Simulation summary

- Li3Ga (space group Fm-3m): PW91 density of states within about 0.2 eV of the Fermi energy 0.400 states/eV per atom